Calculations on the reaction Ru(C6H6)(tmm)* → Ru(C6H6)* + tmm* on Ru(0001) precovered with 10.1 H per nm² (1.59 nm² cell, tmm: trimethylenemethane) with harmonic transition-state theory on r2SCAN+rVV10//rev-vdW-DF2 (remark: the same calculation in rev-vdW-DF2 missed its lab check on clean surfaces' barriers; the barrier may be too high, as the path starts above the reactants' lowest state; the search may have missed a lower arrangement of the layer; the path may rise further; only an estimate, as no saddle converged; may be too fast, as any rise to the separated fragments isn't counted) yield a lg(k$_{fwd}$/s⁻¹) at 200 °C of 3.2, a lg(k$_{fwd}$/s⁻¹) at 300 °C of 4.9 and a lg(k$_{fwd}$/s⁻¹) at 400 °C of 6.1.
Calculations on the reaction Zr(CH3)2(Cp)* → Zr(CH3)(Cp)* + CH3* on Al-terminated D023-ZrAl3(110) with harmonic transition-state theory on rev-vdW-DF2 (remark: this method missed its lab check on barriers) yield a lg(k$_{fwd}$/s⁻¹) at 200 °C of 10.1, a lg(k$_{fwd}$/s⁻¹) at 300 °C of 10.6, a lg(k$_{fwd}$/s⁻¹) at 400 °C of 10.9 and a lg(k$_{rev}$/s⁻¹) at 300 °C, site-normalised, unit coverages of 6.6.
With harmonic transition-state theory on RPBE//rev-vdW-DF2, we obtain for the dissociation of adsorbed CH$_{3}$CH$_{2}$OH into adsorbed CH$_{3}$CHOH and H on CO-precovered Mo(110) (10.7 CO per nm²) (simulation cell of 1.12 nm² in the surface plane) (remark: the reactant is unbound in this method, so this means little) a lg(k$_{fwd}$/s⁻¹) at 200 °C of -4.4, a lg(k$_{fwd}$/s⁻¹) at 300 °C of -1.4 and a lg(k$_{fwd}$/s⁻¹) at 400 °C of 0.7.
With harmonic transition-state theory on rev-vdW-DF2, we obtain for the reaction Ta(NH3)Cp2* → TaCp2* + NH3* on N-terminated ε-TaN(10-11) (remark: this method missed its lab check on barriers) a lg(k$_{fwd}$/s⁻¹) at 200 °C of 6.2, a lg(k$_{fwd}$/s⁻¹) at 300 °C of 7.6, a lg(k$_{fwd}$/s⁻¹) at 400 °C of 8.7 and a lg(k$_{rev}$/s⁻¹) at 300 °C, site-normalised, unit coverages of -2.2.